{"compound": "Hf5Zn", "space_group": "P4/mmm", "system": "neutral v(Zn), 24-atom cell", "method": "r²SCAN", "mean outward shift of the defect site's first shell of neighbours [Å]": -0.051, "largest shift of a host atom [Å]": 0.077}
{"compound": "MgSc4C2S", "space_group": "P-6m2", "system": "neutral S(C), 32-atom cell", "method": "r²SCAN", "mean outward shift of the defect site's first shell of neighbours [Å]": 0.171, "largest shift of a host atom [Å]": 0.228}
{"compound": "CuSnSb2", "space_group": "I-42d", "system": "neutral v(Sn), 32-atom cell", "method": "GGA-PBEsol", "mean outward shift of the defect site's first shell of neighbours [Å]": -0.667, "largest shift of a host atom [Å]": 0.725}
{"compound": "In6PAs5", "space_group": "R3", "system": "neutral As vacancy (site 1 of 3), 24-atom cell", "method": "r²SCAN", "mean outward shift of the defect site's first shell of neighbours [Å]": -0.219, "largest shift of a host atom [Å]": 0.749}
{"compound": "La2PdZnAs2O2", "space_group": "P-4m2", "system": "neutral v(O) (site 2 of 2), 32-atom cell", "method": "r²SCAN", "mean outward shift of the defect site's first shell of neighbours [Å]": 0.192, "largest shift of a host atom [Å]": 0.205}
{"compound": "Mg4RhPd2Ag", "space_group": "R-3m", "system": "neutral Ag(Pd), 32-atom cell", "method": "r²SCAN", "mean outward shift of the defect site's first shell of neighbours [Å]": 0.022, "largest shift of a host atom [Å]": 0.064}
{"compound": "Cs3Li2Br5", "space_group": "Imm2", "system": "neutral v(Br) (3-fold site), 30-atom cell", "method": "r²SCAN", "mean outward shift of the defect site's first shell of neighbours [Å]": -0.164, "largest shift of a host atom [Å]": 0.251}
{"compound": "TiNi5Cu2", "space_group": "I4/mmm", "system": "neutral v(Cu), 32-atom cell", "method": "r²SCAN", "mean outward shift of the defect site's first shell of neighbours [Å]": -0.027, "largest shift of a host atom [Å]": 0.037}
{"compound": "Lu4PtCd", "space_group": "F-43m", "system": "neutral Cd vacancy, 24-atom cell", "method": "r²SCAN", "mean outward shift of the defect site's first shell of neighbours [Å]": 0.029, "largest shift of a host atom [Å]": 0.072}
{"compound": "Ga2AlPAs2", "space_group": "C2", "system": "neutral As vacancy (site 3 of 4), 48-atom cell", "method": "r²SCAN", "mean outward shift of the defect site's first shell of neighbours [Å]": -0.159, "largest shift of a host atom [Å]": 0.548}
{"compound": "Hf2Zr2MoC5", "space_group": "R3m", "system": "neutral Hf(Zr) (site 1 of 2), 30-atom cell", "method": "r²SCAN", "mean outward shift of the defect site's first shell of neighbours [Å]": -0.029}
{"compound": "MnRh3Zn4", "space_group": "P4/mmm", "system": "neutral v(Rh) (8-fold site), 32-atom cell", "method": "r²SCAN", "mean outward shift of the defect site's first shell of neighbours [Å]": -0.049, "largest shift of a host atom [Å]": 0.049}
{"compound": "IrNiGe2", "space_group": "Pmc21", "system": "neutral Ge vacancy (next to 2 Ge, 4 Ir and 2 Ni), 32-atom cell", "method": "r²SCAN", "mean outward shift of the defect site's first shell of neighbours [Å]": -0.036, "largest shift of a host atom [Å]": 0.132}
{"compound": "W2Mo2SSe7", "space_group": "P3m1", "system": "neutral Se vacancy (site 1 of 7), 36-atom cell", "method": "r2SCAN+D3(BJ)", "mean outward shift of the defect site's first shell of neighbours [Å]": -0.084, "largest shift of a host atom [Å]": 0.093}
{"compound": "MgY3N", "space_group": "Pm-3m", "system": "neutral Mg(Y), 40-atom cell", "method": "r²SCAN", "mean outward shift of the defect site's first shell of neighbours [Å]": 0.045, "largest shift of a host atom [Å]": 0.050}
{"compound": "MoVPt2Se8", "space_group": "P2", "system": "neutral Va(Pt) (site 1 of 2), 24-atom cell", "method": "r2SCAN+rVV10", "mean outward shift of the defect site's first shell of neighbours [Å]": -0.039, "largest shift of a host atom [Å]": 0.438}